{"compound": "H at an interstitial site in amorphous In-Sn-Zn oxide (In:Sn:Zn = 4:1:1 at. ratio)", "system": "sample #5, 150 atoms", "method": "HISS + transition-state theory with r2SCAN prefactors", "remark": "a learned potential made the glass; the activation energy is too high, to judge by measurements on In-Ga-Zn oxides", "log₁₀(D / cm² s⁻¹) in charge state +1 at 100 °C": -18.8, "log₁₀(D / cm² s⁻¹) in charge state +1 at 200 °C": -15.0, "log₁₀(D / cm² s⁻¹) in charge state +1 at 300 °C": -12.6, "log₁₀(D / cm² s⁻¹) in charge state +1 at 400 °C": -10.9}
{"compound": "intermetallic NiAl", "space_group": "Pm-3m", "system": "freestanding NW (wire axis ∥ [110], D = 1.94 nm), 102 atoms/cell, cell formula Al51Ni51, 300 K, I ∥ wire axis", "method": "RPBE on rescaled r2SCAN geometries", "remark": "not checked against measurements", "ballistic conductance Gb with EF shifted by -0.2 eV [G₀]": 23.8, "ballistic conductance Gb with EF shifted by -0.1 eV [G₀]": 22.9, "ballistic conductance Gb with EF shifted by +0.1 eV [G₀]": 22.9, "ballistic conductance Gb with EF shifted by +0.2 eV [G₀]": 25.1}
{"compound": "β-Ga2O3", "space_group": "C2/m", "system": "S on O's site next to a vacancy of Ga, charge 0, spin 1/2, on the Ga site with 4 O at a mean 1.84 Å and the O site with 3 Ga at a mean 1.87 Å, about C1 symmetry, nucleus: O with 3 Ga at 1.92 to 1.98 Å, 2.4 Å from the atom with the most spin", "method": "HSE06", "remark": "a lower, rearranged state exists", "¹⁷O A-tensor eigenvalue of smallest magnitude [MHz]": -81.6, "principal component of A(¹⁷O) with the second-largest magnitude [MHz]": -81.7, "principal component of A(¹⁷O) with the largest absolute value [MHz]": -184, "core spin-polarisation contribution to A_iso(¹⁷O) [MHz]": 28.2}
{"compound": "A-type La2O3", "system": "cobalt on the lanthanum site, μ_tot(q = -1) = 3 μB, μ_tot(q = -2) = 2 μB, q = -2 in a metastable atomic configuration", "method": "DD-r2SCAN", "remark": "it has rearranged away from the named sites; such values missed their lab check", "vertical defect-to-conduction-band transition energy, initial charge -2 [eV]": 2.93}
{"compound": "In-Ga-O in the amorphous phase (In:Ga at. ratio 1:5)", "system": "Ga atom (bonded to 5 O; 2.62 Å from the defect) at interstitial H (charge +1; as a hydroxyl; nearest metals Ga at 2.4 Å, Ga at 2.5 Å, Ga at 2.6 Å, Ga at 3.0 Å and Ga at 3.4 Å)", "method": "r2SCAN", "remark": "such values missed their lab check; a learned potential made the glass", "⁷¹Ga quadrupole coupling constant (C_Q) [MHz]": 12.0, "EFG asymmetry parameter η": 0.49}
{"compound": "Cl-covered Cu(111) (9.1 Cl nm⁻², added to the bare surface)", "system": "one impact of a neutral 15 eV Ar atom, incident along the normal, aimed at a point 0.1 Å from the middle of the widest gap between the top atoms, on a line that passes 0.09 Å from Cu 0.5 Å below the top and 1.39 Å from Cu 2.5 Å below the top, slab at 0 K, depth below the host's uppermost atom (above it counts as negative)", "method": "r2SCAN molecular dynamics", "remark": "one trajectory, not a mean", "projectile depth after 1.3 fs [Å]": -3.51, "projectile depth after 8.9 fs [Å]": -2.86, "projectile depth after 16.6 fs [Å]": -2.21, "projectile depth after 24.3 fs [Å]": -1.56, "projectile depth after 34.9 fs [Å]": -0.88, "projectile depth after 60.2 fs [Å]": -1.41}
{"compound": "intermetallic TiAl3", "space_group": "I4/mmm", "system": "interstitial helium diffusion, at the energy maximum along the (001) in-plane migration path, He 3-fold coordinated by Al", "method": "r2SCAN", "He Bader charge [e]": -0.25, "Bader atomic volume of helium [Å³]": 4.9}
{"compound": "reaction Mo(CH2CHCH2)Cp(CO)2* + H* → MoCp(CO)2* + CH3CHCH2* on Mo(110) precovered with 4.6 H per nm²", "system": "1.75 nm² of surface per periodic cell", "method": "harmonic transition-state theory on r2SCAN+rVV10//rev-vdW-DF2", "remark": "the same calculation in rev-vdW-DF2 missed its lab check on clean surfaces' barriers; a bond is so stretched that an adsorbate may be little more than its pieces; an adsorbed state may be short-lived; a lower path, on which other bonds change too, may exist; the barrier may be too low, as DFT didn't follow the whole path; DFT didn't follow the whole path; may be too fast, as any rise to the separated fragments isn't counted", "base-10 logarithm of the per-site forward rate constant in s⁻¹ at 200 °C and unit coverages": 0.6, "base-10 logarithm of the per-site forward rate constant in s⁻¹ at 300 °C and unit coverages": 2.7, "base-10 logarithm of the per-site forward rate constant in s⁻¹ at 400 °C and unit coverages": 4.3}
{"compound": "m-HfO2", "system": "defect pair of carbon on the oxygen site and zirconium on the hafnium site, charge +1, spin 1/2, on the O site with 3 Hf at a mean 2.08 Å, about C1 symmetry, nucleus: C with 1 O at 1.45 Å, 1 Zr at 2.14 Å and 1 Hf at 2.21 Å, part of the defect and with the most spin", "method": "HSE06", "A_iso(¹³C) [MHz]": 92.7, "anisotropic ¹³C HFC A_aniso (A∥ = A_iso + 2A_aniso) [MHz]": 63.4, "Voronoi atomic spin population ρ [electrons]": 0.715, "s-orbital spin population in the atom's PAW sphere [electrons]": 0.025, "p-projected spin magnetization within the atom's PAW sphere [electrons]": 0.345}
{"compound": "HfSiO4", "space_group": "I41/amd", "system": "P on Si's site next to P on Si's site, charge -1, spin 1/2, about C1 symmetry", "method": "DD-PBE0 on HSE06 geometries", "remark": "this charge is never the stable one", "net unpaired spin on all hafnium atoms combined [electrons]": 0.05, "net unpaired spin on all oxygen atoms combined [electrons]": 0.41, "net unpaired spin on all phosphorus atoms combined [electrons]": 0.52, "net unpaired spin on all silicon atoms combined [electrons]": 0.01}
{"compound": "single Co adatom at a type-A step edge (square microfacet) of Mg(0001)", "method": "transition-state theory on RPBE with r2SCAN+rVV10's prefactor", "remark": "the same calculation in r2SCAN+rVV10 missed its lab check on barriers; the adatom is metastable, as it's lower once it enters or rearranges the surface; only a scale, as the barrier is under 3 kT", "adatom jump rate per path on the terrace at 25 °C [s⁻¹]": 1e+11, "adatom jump rate per path on the terrace at 100 °C [s⁻¹]": 1.8e+11, "adatom jump rate per path on the terrace at 250 °C [s⁻¹]": 3.5e+11, "adatom jump rate per path on the terrace at 400 °C [s⁻¹]": 5e+11}
{"compound": "bare ZnS(110) of the F4̄3m zinc-blende polymorph", "system": "etch step CH3Cl(g) → CH3 (on 1 S) + Cl (on 1 Zn) (CH3Cl breaking its C-Cl bond), simulation cell with a 1.22 nm² cross-section parallel to the surface", "method": "ωB97M-V//r2SCAN+rVV10", "remark": "not checked against measurements", "energy barrier from the adsorbed state [eV]": 1.24, "relative energy of the transition state, with the separated reactants as zero [eV]": 0.65, "activation energy of the reverse reaction [eV]": 1.21, "effective activation energy Ea,eff (largest uphill climb from any state to a later one) [eV]": 1.24}
{"compound": "GaP(110) at zero adsorbate coverage", "system": "etch step NF3(g) → F (on 1 Ga) + NF2 (on 1 P) (NF3 breaking its N-F bond), simulation cell with a 1.25 nm² cross-section parallel to the surface", "method": "transition-state theory on ωB97M-V//r2SCAN+rVV10", "remark": "not checked against measurements", "log10 of the rate per vacant site in s⁻¹ for barrier crossing from the gas phase, 1 Torr and 25 °C": -0.2, "log10 of the rate per vacant site in s⁻¹ for barrier crossing from the gas phase, 1 Torr and 250 °C": 0.9, "log10 of the rate per vacant site in s⁻¹ for barrier crossing from the gas phase, 1 Torr and 600 °C": 1.7, "log10 k_ads→TS (s⁻¹) at 25 °C, adsorbed state as reactant": 6.7, "log10 k_ads→TS (s⁻¹) at 250 °C, adsorbed state as reactant": 9.2, "log10 k_ads→TS (s⁻¹) at 600 °C, adsorbed state as reactant": 10.6}
{"compound": "threefold-coordinated Ge with two Si and one Ge neighbours and an unpaired dangling bond, near SiO2 on relaxed Si0.5Ge0.5(001)", "system": "0.5 Å into the Si0.5Ge0.5 from interface 2, total charge +1, reaction: Ge-H + H in a bond of the channel → bare Ge + H2", "method": "HISS + transition-state theory with a kT/h prefactor", "remark": "one path at one site in one model; the same calculation in HSE06 missed its lab check", "log10 of the reverse-reaction rate per second with zero-point vibrational energy correction, 125 °C": 3.4, "log10 of the reverse-reaction rate per second with zero-point vibrational energy correction, 400 °C": 7.5}
{"compound": "germanium (100)-(2×1) with a single chlorine on each dimer atom, after 4.7 Cl per nm² are replaced by fluorine", "system": "removal of one surface atom as GeF2(g), simulation cell with a 1.28 nm² cross-section parallel to the surface", "method": "rev-vdW-DF2//r2SCAN+rVV10", "remark": "not checked against measurements; an upper bound", "removal energy at the easiest site found, with any ligands taken from the surface [eV]": 1.57}
{"compound": "vacancy of Mo beside O on Te's site in free-standing monolayer 2H-MoTe2", "method": "dielectric-dependent range-separated hybrid r2SCAN", "remark": "such values missed their lab check", "transition level ε(+/0) measured from the VBM [eV]": 0.37, "transition level ε(+/0) measured down from the CBM [eV]": 1.53, "position of the +1/0 defect transition level relative to E_vac [eV]": -5.03, "transition level ε(0/-) measured from the VBM [eV]": 0.98, "transition level ε(0/-) measured down from the CBM [eV]": 0.92, "position of the 0/-1 defect transition level relative to E_vac [eV]": -4.42}
{"compound": "ZrSiO4", "space_group": "I41/amd", "system": "interstitial Au", "method": "G₀W₀@r2SCAN + r2SCAN relaxation energies", "remark": "a lower state may be missing; the guest may have taken a host atom's site; spin-orbit coupling matters here, and is left out; less sure for a partly filled d or f shell; the carriers may be the host's own; the host's gap may be too narrow; not converged with the cell's size; not checked against measurements", "transition level ε(+/-) measured from the VBM [eV]": 4.61}
{"compound": "W", "space_group": "Im-3m", "system": "silver atoms randomly occupying tungsten lattice sites, defect-to-lattice-site ratio 3.0:100, frozen ions, orientationally averaged", "method": "PBEsol + Kubo-Greenwood", "remark": "spin-orbit coupling, which is left out, would probably raise it", "ρ_res [μΩ·cm]": 24.6, "residual resistivity per unit defect concentration [μΩ cm per % of sites]": 8.2}
{"compound": "2H-AlN", "system": "defect pair of gallium on the aluminum site and yttrium on the aluminum site, charge 0, atom: Y with 5 N at 2.16 to 2.92 Å, part of the defect", "method": "r2SCAN", "ground-state Bader charge of Y [e]": 1.96}
{"compound": "gas-phase protolysis Ni(acac)2 + (CH3)3CNH2 → Ni((CH3)3CNH)(acac) + Hacac", "system": "Hacac: acetylacetone (enol), acac: acetylacetonate", "method": "collision-limit rate theory on ωB97M-V//ωB97X-D3(BJ)", "remark": "this method missed its lab check on rates; no saddle was found, and the real rate may be far lower; a ground state's spin is unsure", "log10 per-collision reaction probability (upper bound, 100 °C, high-pressure limit)": -16.2, "log10 per-collision reaction probability (upper bound, 200 °C, high-pressure limit)": -12.7, "log10 per-collision reaction probability (upper bound, 300 °C, high-pressure limit)": -10.5, "log10 per-collision reaction probability (upper bound, 400 °C, high-pressure limit)": -8.9}
{"compound": "wurtzite GaN", "system": "defect pair of magnesium on the gallium site and fluorine at an interstitial site, charge -1, spin 1/2, about Cs symmetry, nucleus: F with 1 Mg at 1.85 Å, part of the defect, 2.18 Å from the atom with the most spin", "method": "DD-PBE0 on HSE06 geometries", "isotropic ¹⁹F hyperfine coupling constant [MHz]": 261, "¹⁹F axial hyperfine parameter (A∥ − a_iso)/2 [MHz]": 158, "Voronoi atomic spin population ρ [electrons]": 0.079}
{"compound": "amorphous Ga-Zn oxide (Ga:Zn = 5:1)", "system": "O atom (neighbours Ga at 1.77 Å (which has 4 O), Ga at 1.79 Å (4 O)), defect-free, quenched sample 2, 1 eV broadening, energy scale calibrated to ZnO's measured peak", "method": "LAK with a full core hole on r2SCAN geometries", "remark": "such values missed their lab check; a learned potential made the glass", "O K-edge XANES onset energy at σ = 0.25 Mb [eV]": 531.62, "normalized first moment of the O K-edge XAS spectrum over 528–548 eV [eV]": 538.28, "O K-edge XAS peak position (1st of 3 peaks) [eV]": 533.9, "E_peak (O K-edge XAS, 2nd of 3 peaks) [eV]": 536.4, "position of the 3rd of 3 oxygen K-edge X-ray absorption peaks [eV]": 542.1}
{"compound": "gaseous Rh(OH)2", "system": "name: dihydroxorhodium", "method": "binary-encounter-Bethe (BEB) theory on G0W0 levels//ωB97X-D3(BJ)", "remark": "not checked against measurements", "total electron-impact ionization cross section at 10 eV [Å²]": 0.0758, "total electron-impact ionization cross section at 12 eV [Å²]": 0.603, "total electron-impact ionization cross section at 15 eV [Å²]": 1.93, "total electron-impact ionization cross section at 20 eV [Å²]": 4.12, "total electron-impact ionization cross section at 30 eV [Å²]": 7.07, "total electron-impact ionization cross section at 50 eV [Å²]": 9.65}
{"compound": "oxygen vacancy in amorphous In–Ga–Zn–O (In:Ga:Zn = 5:1:3)", "method": "HISS", "remark": "a learned potential made the glass; leaves out levels buried in the valence band; some of its traps are shallow in r2SCAN, and may ionise in a larger cell", "standard deviation among sites of the filled Kohn-Sham defect level, charge state 0 [eV]": 0.38}